Within hybrid DFT (HSE06), an orthorhombic indium tungstate(010) slab (outermost layer 4 O, subsurface W and 2 W, from the bulk band edges) is found to have a valence band maximum below the vacuum level of 11.17 eV. a Ti3Sn7O20(110) slab (space group Cmmm) (outermost layer 5 O, subsurface TiSn4, from the bulk band edges) was studied in hybrid DFT (HSE06), where its valence band maximum below the vacuum level equals 9.05 eV.